Simulation summary

K2Na8O5 (I4/mmm, tetragonal); PBE; G-modulus 24 GPa; E 61 GPa
CaScNi3Si4 (Amm2, orthorhombic); r2SCAN; calculated band gap 0.00 eV